Simulation summary

r2SCAN+D3(BJ)-ATM gives InGa4As5 (Imm2) a calculated bandgap of 0.71 eV. When Ga0.8In0.2As (alloy, F-43m) is measured, the band gap is 1.13 eV (film, 300 K, direct, epitaxial single crystal on (100) GaAs, n = 1e17 to 1e18 cm-3, electroreflectance).
hybrid DFT (HSE06) gives cubic Sr<sub>4</sub>BrCl<sub>7</sub> (P-43m) a calculated bandgap of 6.17 eV.
r2SCAN+D3(BJ)-ATM gives rhombohedral In<sub>3</sub>Al<sub>2</sub>Sb<sub>2</sub>As<sub>3</sub> (R3m) (+2% [1-100] uniaxial strain) a calculated bandgap of 0.00 eV.
DFT (PBEsol) predicts that Sc2Co (I4/mcm) has a calculated bandgap of 0.00 eV.
r2SCAN+rVV10 gives tetragonal ZrWIr<sub>6</sub> (P4/mmm) a calculated bandgap of 0.00 eV.
GW (G₀W₀@r2SCAN) gives Sc2InN3 (P-3m1) (-0.5% uniaxial strain along [0001]) a calculated bandgap of 2.11 eV.
PBE0-1/3 predicts that tetragonal Hg<sub>5</sub>SeTe<sub>4</sub> (I-4) has a calculated bandgap of 0.80 eV.
hybrid DFT (HSE06) gives monoclinic Mg<sub>2</sub>V<sub>2</sub>O<sub>7</sub> (C2/m) a calculated bandgap of 4.15 eV.
hybrid DFT (HSE06) gives wurtzite SiC a calculated bandgap of 3.30 eV. As measured, it has a band gap of 3.3 eV (2H).
hybrid DFT (HSE06) predicts that orthorhombic Cu<sub>2</sub>SiSe<sub>3</sub> (Imm2) (0.5 GPa) (remark: doubtful) has a calculated bandgap of 0.63 eV.
DFT (LDA) gives boehmite (HAlO<sub>2</sub>) (Cmc2<sub>1</sub>) a calculated bandgap of 5.35 eV.
hybrid DFT (HSE06) gives cubic Rb<sub>2</sub>PdH<sub>6</sub> (Fm-3m) (-0.8% [110] uniaxial strain) a calculated bandgap of 4.48 eV.
hybrid DFT (HSE06) gives luzonite-type InGa<sub>3</sub>P<sub>4</sub> (P-43m) a calculated bandgap of 2.06 eV.
PBEsol+DMFT gives TaNbN2 (P31m) a calculated bandgap of 0.00 eV.
hybrid DFT (HSE06) gives hexagonal CaPtCu<sub>4</sub> (P-6m2) a calculated bandgap of 0.00 eV.
DFT (PBEsol) predicts that tetragonal KNa<sub>3</sub>Te<sub>2</sub> (P-4m2) has a calculated bandgap of 1.98 eV.